DFT results

According to DFT (PBEsol), a (10-10)-oriented surface of rhombohedral Sc4Ag2InAl [R-3m] (4.2 Å thick film) has a density of states N(E) averaged over approximately E_F ± 0.2 eV of 1.310 states/eV per atom. According to BEEF-vdW, a (10-10)-oriented surface of hexagonal CuIn6Sb2 [P-62m] (6.8 Å thick film) has a density of states N(E) averaged over approximately E_F ± 0.2 eV of 0.414 states/eV per atom. At the r2SCAN+D3(BJ)-ATM level, a (111)-oriented surface of cubic Se (elemental selenium) [Pm-3m] (12.9 Å thick film) (remark: doubtful) shows a density of states N(E) averaged over approximately E_F ± 0.2 eV of 0.440 states/eV per atom. According to HSE12s, a (010)-oriented surface of orthorhombic Y2IrNi [Amm2] (5.8 Å thick film) has a density of states N(E) averaged over approximately E_F ± 0.2 eV of 0.686 states/eV per atom. According to DFT (PBEsol), a (010)-oriented surface of monoclinic BaPdIn [C2/m] (7.1 Å thick film) has a density of states N(E) averaged over approximately E_F ± 0.2 eV of 0.601 states/eV per atom. According to r2SCAN+SOC, a (110)-oriented surface of tetragonal Y5Pd4Ga [P4/mmm] (9.8 Å thick film) has a density of states N(E) averaged over approximately E_F ± 0.2 eV of 0.570 states/eV per atom. According to WC, a (100)-oriented surface of orthorhombic Cu5Sn [Cmmm] (7.6 Å thick film) has a density of states N(E) averaged over approximately E_F ± 0.2 eV of 0.300 states/eV per atom. At the DFT (PBEsol) level, the (110) surface of Hf5Ru4In [P4/mmm] (6.7 Å film) shows a density of states N(E) averaged over approximately E_F ± 0.2 eV of 0.835 states/eV per atom. At the hybrid DFT (HSE06) level, a (100)-oriented surface of tetragonal CaAu2GaAl [P4/nmm] (4.3 Å thick film) (remark: doubtful) shows a density of states N(E) averaged over approximately E_F ± 0.2 eV of 0.413 states/eV per atom. According to DFT (LDA), a film, in (110) orientation, of Cs2TlMnCl6 (film thickness ~8 Å, plane indexed on the ordered lattice, Br replacing the outermost Cl atoms) has a density of states N(E) averaged over approximately E_F ± 0.2 eV of 0.375 states/eV per atom, a spin polarisation in the vicinity of the Fermi level of 100 % and a max. atomic spin moment m_s of 3.694 μB. At the HISS level, a (010) film of BaSr2Ga2Si2 (about 12 Å thick (on the ordered crystal's own axes), with La for the outermost Ba) shows a density of states N(E) averaged over approximately E_F ± 0.2 eV of 0.396 states/eV per atom. At the DFT (PBEsol) level, a (10-10)-oriented surface of hexagonal NbCo2 [P63/mmc] (4.1 Å thick film) shows a density of states N(E) averaged over approximately E_F ± 0.2 eV of 1.288 states/eV per atom, a spin polarisation in the vicinity of the Fermi level of 2.95 % and a max. atomic spin moment m_s of 0.930 μB. According to hybrid DFT (HSE06), Ir7Rh2 [P-31m] has a density of states N(E) averaged over approximately E_F ± 0.2 eV of 0.774 states/eV per atom. According to HISS, a (11-20)-oriented surface of trigonal Sn3Ge4C [P3m1] (10.1 Å thick film) has a density of states N(E) averaged over approximately E_F ± 0.2 eV of 0.214 states/eV per atom. At the HSE03 level, tetragonal MgLaIrSi2 [I-4m2] shows a density of states N(E) averaged over approximately E_F ± 0.2 eV of 0.340 states/eV per atom. According to r2SCAN+SOC, a (110)-oriented surface of cubic TiNb2Mo [Fm-3m] (4.5 Å thick film) has a density of states N(E) averaged over approximately E_F ± 0.2 eV of 1.334 states/eV per atom. At the HSEsol level, hexagonal BaGa [P63/mmc] shows a density of states N(E) averaged over approximately E_F ± 0.2 eV of 0.963 states/eV per atom. At the DFT (PBEsol) level, a (101)-oriented surface of tetragonal La2Ni2Ag [P4/mbm] (10.1 Å thick film) shows a density of states N(E) averaged over approximately E_F ± 0.2 eV of 0.759 states/eV per atom. According to hybrid DFT (HSE06), tetragonal CaPt3P [I4mm] has a density of states N(E) averaged over approximately E_F ± 0.2 eV of 0.504 states/eV per atom. According to hybrid DFT (HSE06), a (100)-oriented surface of orthorhombic Y2Rh2Zn [Immm] (10.2 Å thick film) (remark: doubtful) has a density of states N(E) averaged over approximately E_F ± 0.2 eV of 0.421 states/eV per atom. At the WC level, hexagonal UPt2Sn [P63/mmc] shows a density of states N(E) averaged over approximately E_F ± 0.2 eV of 1.566 states/eV per atom, a spin polarisation in the vicinity of the Fermi level of 42.85 % and a max. atomic spin moment m_s of 1.152 μB. At the DFT (PBEsol) level, the (010) surface of Fe9Ge [C2/m] (7.9 Å film) shows a density of states N(E) averaged over approximately E_F ± 0.2 eV of 1.035 states/eV per atom, a spin polarisation in the vicinity of the Fermi level of -17.70 % and a max. atomic spin moment m_s of 2.544 μB. According to DFT (r2SCAN), Sc2Hf2Zr [R-3m] has a density of states N(E) averaged over approximately E_F ± 0.2 eV of 1.458 states/eV per atom. At the DFT (r2SCAN) level, a (100)-oriented surface of tetragonal PdZrSb2 [P4/nmm] (8.5 Å thick film) shows a density of states N(E) averaged over approximately E_F ± 0.2 eV of 0.648 states/eV per atom. According to r2SCAN+SOC, a (10-11)-oriented surface of rhombohedral Sc3Zr2N4 [R-3m] (11.0 Å thick film) has a density of states N(E) averaged over approximately E_F ± 0.2 eV of 0.468 states/eV per atom. According to SCAN+rVV10, tetragonal AgIn4 [I4/mmm] (remark: doubtful) has a density of states N(E) averaged over approximately E_F ± 0.2 eV of 0.360 states/eV per atom. At the r2SCAN+rVV10 level, a (10-10)-oriented surface of hexagonal ScPtNiGa [P63mc] (3.6 Å thick film) (remark: doubtful) shows a density of states N(E) averaged over approximately E_F ± 0.2 eV of 0.674 states/eV per atom. At the BEEF-vdW level, monoclinic ThPo2Br2 [C2/m] shows a density of states N(E) averaged over approximately E_F ± 0.2 eV of 0.205 states/eV per atom. According to DFT (PBEsol), a (110) film of ScTiCo2 (about 8 Å thick, with Y for the outermost Sc) has a density of states N(E) averaged over approximately E_F ± 0.2 eV of 0.749 states/eV per atom, a spin polarisation in the vicinity of the Fermi level of 0.23 % and a max. atomic spin moment m_s of 0.059 μB. At the r2SCAN+SOC level, a (110)-oriented surface of cubic MgAg2Zn [Fm-3m] (4.5 Å thick film) (remark: doubtful) shows a density of states N(E) averaged over approximately E_F ± 0.2 eV of 0.470 states/eV per atom. According to DFT (PBEsol), a film, in (110) orientation, of FeCoAl2 (roughly 8 angstroms thick) has a density of states N(E) averaged over approximately E_F ± 0.2 eV of 1.058 states/eV per atom, a spin polarisation in the vicinity of the Fermi level of -47.58 % and a max. atomic spin moment m_s of 2.061 μB. At the BEEF-vdW level, the (001) surface of MgZrCo [Cmcm] (11.9 Å film) shows a density of states N(E) averaged over approximately E_F ± 0.2 eV of 0.877 states/eV per atom.